First-principles data

CrFe4Co [F-43m]
functional: r2SCAN
ρ: 7.410 g/cm3
mean nearest-neighbour (NN) spacing: 2.497 Å
lattice parameter a: 6.692 Å
average of the 16 shortest interatomic distances from the Co site: 2.806 Å

hafnium zirconium gallium carbide (Hf3ZrGa2C2) [P3m1, No. 156]
functional: r2SCAN
ρ: 9.996 g/cm3
mean nearest-neighbour (NN) spacing: 2.437 Å
lattice parameter a: 3.292 Å
c-axis lattice parameter: 13.99 Å
average of the 12 shortest interatomic distances from the Ga site: 3.117 Å

Cs2TeBr4I2 [C2/m, No. 12]
functional: r2SCAN
ρ: 4.355 g/cm3
mean nearest-neighbour (NN) spacing: 3.062 Å
lattice parameter a: 13.84 Å
unit-cell edge length b: 8.105 Å
c-axis lattice parameter: 8.106 Å
conventional unit cell angle β: 125.8 degrees

Sn2CdI3Br3 [Cm, No. 8]
functional: rVV10
ρ: 4.929 g/cm3
mean nearest-neighbour (NN) spacing: 3.005 Å
lattice parameter a: 15.17 Å
unit-cell edge length b: 4.372 Å
c-axis lattice parameter: 10.04 Å
conventional unit cell angle β: 101.0 degrees